{"compound": "copper molybdate-III", "system": "Co_Cu center, 1 in 4", "method": "AM05", "remark": "not the ground state; doubtful: the moment doesn't fit the electron count, so bands are partly filled on this k-mesh", "net spin moment of the cell [μB]": 3.071, "largest spin moment on one atom [μB]": 2.514}
{"compound": "monoclinic ordered Sn₀.₂₅Ge₀.₇₅O₂", "space_group": "C2/m, #12", "system": "Fe_Ge center (site 2 of 2), 1 in 9", "method": "GGA-PBEsol", "net spin moment of the cell [μB]": 2, "largest spin moment on one atom [μB]": 1.579}
{"compound": "orthorhombic MgFeAlO₄", "space_group": "Imma, #74", "system": "neutral V_Mg center, 28-atom cell", "method": "GGA-PBEsol", "net spin moment of the cell [μB]": 0.003, "largest spin moment on one atom [μB]": 3.847}
{"compound": "hexagonal barium nickelate", "space_group": "P6₃mc, #186", "system": "Rh_Ni center, 1 in 6", "method": "vdW-DF2", "net spin moment of the cell [μB]": 1, "largest spin moment on one atom [μB]": 0.539}
{"compound": "kesterite CZTSe", "space_group": "I4̄, #82", "system": "I_Se center, 1 in 20", "method": "r²SCAN", "remark": "doubtful", "net spin moment of the cell [μB]": 0.250, "largest spin moment on one atom [μB]": 0.041}
{"compound": "hexagonal Ni₃In", "space_group": "P6₃/mmc, #194", "system": "Pd_Ni center, 1 in 18", "method": "r²SCAN+rVV10", "remark": "doubtful", "net spin moment of the cell [μB]": 4.732}
{"compound": "orthorhombic HPN₂", "space_group": "P2₁2₁2₁, #19", "system": "neutral V_N center (2-fold site), 32-atom cell", "method": "LAK", "net spin moment of the cell [μB]": 1, "largest spin moment on one atom [μB]": 0.237}
{"compound": "cubic TiIrZnGa", "space_group": "F4̄3m, #216", "system": "Sn_Ga center, 1 in 8", "method": "GGA-PBEsol", "remark": "doubtful: the moment doesn't fit the electron count, so bands are partly filled on this k-mesh", "net spin moment of the cell [μB]": 0.573, "largest spin moment on one atom [μB]": 0.042}
{"compound": "tetragonal Ti₃Rh₂Au", "space_group": "P4/mmm, #123", "system": "Nb_Ti center (next to 8 Rh and 4 Ti), 1 in 12", "method": "GGA-PBEsol", "remark": "doubtful", "net spin moment of the cell [μB]": 0.000}
{"compound": "MnAl", "space_group": "Pm-3m", "system": "As substituting for Al, 1 in 16", "method": "GGA-PBEsol", "remark": "doubtful", "net spin moment of the cell [μB]": 27.11}
{"compound": "tetragonal ordered RbSr₀.₅Ca₀.₅As", "space_group": "P4̄m2, #115", "system": "neutral V_Sr center, 24-atom cell", "method": "r²SCAN", "net spin moment of the cell [μB]": 2, "largest spin moment on one atom [μB]": 0.321}
{"compound": "trigonal lithium niobate", "system": "Zn_Li center, 1 in 8", "method": "r²SCAN", "remark": "doubtful", "net spin moment of the cell [μB]": 0.311, "largest spin moment on one atom [μB]": 0.041}
{"compound": "orthorhombic barium magnesium fluoride", "space_group": "Cmcm, #63", "system": "Cu_Mg center, 1 in 4", "method": "MS-B86bl", "net spin moment of the cell [μB]": 1, "largest spin moment on one atom [μB]": 0.778}
{"compound": "Ruddlesden-Popper Ba₂SnO₄", "space_group": "I4/mmm", "system": "Re incorporated on the Sn sublattice, 1 in 5", "method": "r²SCAN+D3(BJ)-ATM", "net spin moment of the cell [μB]": 3}
{"compound": "cubic CaLu₂O₄", "space_group": "Fd3̄m, #227", "system": "neutral V_Lu center, 28-atom cell", "method": "r²SCAN+rVV10", "net spin moment of the cell [μB]": 3, "largest spin moment on one atom [μB]": 0.445}
{"compound": "YScO3", "space_group": "Pnma", "system": "Nb substituting for Y, 12.5% Nb", "method": "GGA-PBEsol", "net spin moment of the cell [μB]": 2, "largest spin moment on one atom [μB]": 1.010}